First-principles data

When LaCuAl$_{4}$Si$_{2}$ (P4/mmm, tetragonal) is calculated with r2SCAN meta-GGA, the density is 4.19 g/cm³, the energy above competing phases is 43 meV/atom, the cohesive energy is 4.28 eV/atom and the states at Fermi level is 0.31 per eV per atom. When AcBrCl$_{2}$ (Cmcm, orthorhombic) is calculated with r²SCAN+rVV10, the density is 5.57 g/cm³, the energy above competing phases is 4 meV/atom and the cohesive energy is 4.75 eV/atom. We ran r²SCAN+rVV10 on Ba$_{2}$AsCl (I4$_{1}$/amd, tetragonal) and found that its density is 4.47 g/cm³, its energy above competing phases is -16 meV/atom and its cohesive energy is 4.24 eV/atom. When YIr2Al (R-3m) is calculated with r2SCAN meta-GGA, the density is 12.02 g/cm³, the cohesive energy is 6.48 eV/atom and the states at Fermi level is 0.446 per eV per atom. When sodium azide (I4/mcm, tetragonal) is calculated with DFT (PBEsol), the density is 2.16 g/cm³. Experimentally, NaN3 (R-3m) has a density of 1.85 g/cm³ (298 K). We ran r2SCAN meta-GGA on NaMgHg$_{2}$ (Fm-3m, cubic) and found that its density is 8.42 g/cm³, its energy above competing phases is 26 meV/atom, its cohesive energy is 1.15 eV/atom and its states at Fermi level is 0.34 per eV per atom. We ran r2SCAN meta-GGA on LiAlSnS4 (I-4) and found that its density is 2.85 g/cm³, its energy above competing phases is 37 meV/atom and its cohesive energy is 3.91 eV/atom. When Tl$_{3}$CuI$_{4}$ (I-43m, cubic) is calculated with r2SCAN meta-GGA, the density is 6.74 g/cm³, the energy above competing phases is 47 meV/atom and the cohesive energy is 2.48 eV/atom. We ran DFT (PBEsol) on Na2LiF3 (C2/c) and found that its density is 2.75 g/cm³. When LiMg$_{2}$Ni$_{2}$Sb$_{2}$ (R3m, rhombohedral) is calculated with r2SCAN meta-GGA, the density is 5.40 g/cm³, the energy above competing phases is 185 meV/atom, the cohesive energy is 3.08 eV/atom and the states at Fermi level is 0.30 per eV per atom. We ran r2SCAN meta-GGA on LaOsGe3 (I4mm) and found that its density is 9.00 g/cm³, its energy above competing phases is -61 meV/atom, its cohesive energy is 5.30 eV/atom and its states at Fermi level is 0.38 per eV per atom. When LaNiPH$_{2}$ (P6$_{3}$/mmc, hexagonal) is calculated with r2SCAN meta-GGA, the density is 6.20 g/cm³, the energy above competing phases is -41 meV/atom, the cohesive energy is 4.21 eV/atom and the states at Fermi level is 0.16 per eV per atom. When ThTaN3 (R3c) is calculated with r2SCAN meta-GGA, the density is 11.39 g/cm³ and the cohesive energy is 7.35 eV/atom. When BaLaSi$_{4}$ (I-4m2, tetragonal) is calculated with DFT-LDA, the density is 4.85 g/cm³ and the states at Fermi level is 0.41 per eV per atom. We ran r2SCAN meta-GGA on Sc2TiN3 (Immm) and found that its density is 4.68 g/cm³, its energy above competing phases is 12 meV/atom, its cohesive energy is 6.61 eV/atom and its states at Fermi level is 0.24 per eV per atom. We ran r²SCAN+rVV10 on KSn$_{2}$Br$_{5}$ (I4/mcm, tetragonal) and found that its density is 4.56 g/cm³, its energy above competing phases is -15 meV/atom and its cohesive energy is 3.05 eV/atom. We ran r2SCAN meta-GGA on CaMn$_{2}$Pt$_{3}$ (P6/mmm, hexagonal) and found that its density is 11.18 g/cm³, its energy above competing phases is 132 meV/atom, its cohesive energy is 4.98 eV/atom and its states at Fermi level is 0.61 per eV per atom. We ran r2SCAN meta-GGA on Pd$_{4}$Cu$_{3}$In (Im-3m, cubic) and found that its density is 10.63 g/cm³, its energy above competing phases is 25 meV/atom, its cohesive energy is 4.09 eV/atom and its states at Fermi level is 0.19 per eV per atom. When KCu2S2 (P42/m) is calculated with r²SCAN+rVV10, the density is 3.12 g/cm³, the energy above competing phases is 96 meV/atom, the cohesive energy is 3.68 eV/atom and the states at Fermi level is 0.32 per eV per atom. We ran r2SCAN meta-GGA on TlGaO2 (R32) and found that its density is 8.13 g/cm³, its energy above competing phases is -17 meV/atom and its cohesive energy is 4.22 eV/atom. When Pt$_{5}$Al$_{3}$ (Pbam, orthorhombic) is calculated with r2SCAN meta-GGA, the density is 15.09 g/cm³, the energy above competing phases is -3 meV/atom, the cohesive energy is 5.86 eV/atom and the states at Fermi level is 0.29 per eV per atom. In experiments on it, the density is 15.342 g/cm³ (X-ray). We ran r²SCAN+D4 on HgMoO4 (P2/c) and found that its density is 7.74 g/cm³. We ran r²SCAN+rVV10 on CuZrTe$_{2}$ (Pm, monoclinic) and found that its density is 6.79 g/cm³, its energy above competing phases is 187 meV/atom and its cohesive energy is 4.39 eV/atom. We ran r²SCAN+rVV10 on lutetium oxyiodide (P4/nmm, tetragonal) and found that its density is 7.81 g/cm³, its energy above competing phases is -92 meV/atom and its cohesive energy is 5.92 eV/atom.